According to r2SCAN, ordered RuGe<sub>0.5</sub>Si<sub>0.5</sub> (space group P4/mmm, #123) has a dip position in the reflection spectrum of 680 nm and a minimum reflectance of the dip of 41 %.
According to r²SCAN+rVV10, Au2BiSb (space group Pmmn) has a dip position in the reflection spectrum of 450 nm and a minimum reflectance of the dip of 57 %.
According to r2SCAN, Ti<sub>6</sub>Ir<sub>2</sub>N (space group C2/m, #12) has a dip position in the reflection spectrum of 440 nm and a minimum reflectance of the dip of 43 %.
At the r2SCAN level, Fe<sub>5</sub>Ir<sub>3</sub> (space group Cmmm, #65) shows a dip position in the reflection spectrum of 490 nm and a minimum reflectance of the dip of 51 %.